## MoWS3 (Pm)
DFT-PBEsol results
N(E) within ~0.4 eV of E_F: 0.386 states/eV per atom
ΔH_mix relative to Mo₂S₃ (P21/m) and W₂S₃ (P21/m): -6.314 meV/atom

## trigonal CaMg₂PBi (P3m1), (11-20) surface plane, 6.7 Å film
DFT-HSE06 results
mean nearest-neighbour distance: 2.710 Å
height difference between the highest and lowest nuclei in the film: 5.299 Å
shortest interatomic distance d_min: 2.528 Å

## monoclinic PtHgCl₆ (C2/m)
r2SCAN+D3(BJ) results
calculated minimum vertical band gap: 1.598 eV

## trigonal SnSc₃CN (P-3m1)
HSE12s results
remark: doubtful
N(E) within ~0.4 eV of E_F: 0.301 states/eV per atom

## tetragonal Ga₅Cu (I4/mcm), Ni on the Cu site, 1 in 4
DFT-r2SCAN results
lattice parameter along the a axis: 6.344 Å
unit-cell parameter c: 9.808 Å
average distance from the dopant site to its 10 nearest neighbors: 2.568 Å
relative change in volume per atom: -1.397 %

## orthorhombic Ga₂IrZr (Cmcm)
r2SCAN+rVV10 results
formation energy: -0.78 eV/atom

## monoclinic Pb₂Li₂GdCa (C2/m)
HSE12s results
net spin moment: 1.19 μ_B/atom

## VPtSe4 (C2/m), sheet, 2 layers
BEEF-vdW results
largest on-site spin moment: 1.177 μB

## Ir2RhGa6 (P-3m1), neutral Ga-on-Rh antisite, 36-atom cell, from the pure elements
r2SCAN+SOC results
remark: doubtful
energy of formation: 1.44 eV

## tetragonal Co₂HfSc (P4/mmm)
DFT-r2SCAN results
formation energy: -0.41 eV/atom

## tetragonal GaIrO₄ (I4₁md)
DFT-PBEsol results
second-order elastic constant C33: 457.0 GPa
second-order elastic constant C44: 108.3 GPa
ν (Hill average): 0.319

## SrCaNi4Sn2 (P-6m2)
DFT-r2SCAN results
lattice parameter along the a axis: 4.338 Å
unit-cell parameter c: 10.13 Å

## HfTaSnSe6 (Cm), sheet, 1 layer
TM results
remark: doubtful
work function: 5.24 eV

## monoclinic NiFeBaP₂ (C2), neutral Fe vacancy defect, 30-atom cell, from the pure elements
DFT-PBEsol results
energy of formation: 1.52 eV

## tetragonal Co₃Ta (I4/mmm), (100) surface plane, 7.2 Å film
HSE12s results
remark: doubtful
work function: 4.18 eV

## monoclinic BiTl₂LaSe₄ (P2/m)
DFT-r2SCAN results
atomic volume: 31.3 Å³ per atom

## monoclinic Y₂SrTe₄ (P2/m), neutral Y vacancy defect (site 2 of 2), 28-atom cell, from the pure elements
MACE-MPA-0 (machine-learned potential) results
energy of formation: 5.41 eV

## Pt4Cu3 (R3), neutral Pt-on-Cu antisite, 28-atom cell, Cu-rich
DFT-r2SCAN results
energy of formation: 0.45 eV

## monoclinic Sn₃GeSe₄ (Pm), Te on the Se site (site 1 of 4), 1 in 16
DFT-HSE06 results
remark: doubtful: it includes the strain energy of another functional's geometry
substitution energy E_sub: 0.33 eV

## cubic IrNbBa₂O₆ (Fm-3m), Y on the Ba site, 1 in 6
SevenNet-l3i5 (machine-learned potential) results
substitution energy E_sub: -0.06 eV

## rhombohedral ZnRh₂Ba (R-3m), (10-10) surface plane, 7.7 Å film
DFT-r2SCAN results
mean nearest-neighbour distance: 2.567 Å
height difference between the highest and lowest nuclei in the film: 6.585 Å
shortest interatomic distance d_min: 2.406 Å

## tetragonal SnPd₂Sc₂ (P4/mbm)
rev-vdW-DF2 results
N(E) within ~0.2 eV of E_F: 0.535 states/eV per atom

## La2RuPt3As4 (P-4m2), neutral La vacancy, 30-atom cell, from the pure elements
PET-OMat-S (machine-learned potential) results
energy of formation: 3.71 eV

## trigonal Bi₂BaO₆ (P-31m)
DFT-PBEsol results
Voigt–Reuss–Hill shear modulus: 30.76 GPa
polycrystalline Young's modulus (Hill): 81.15 GPa
second-order elastic constant C11: 154.2 GPa
second-order elastic constant C12: 83.94 GPa
second-order elastic constant C13: 44.06 GPa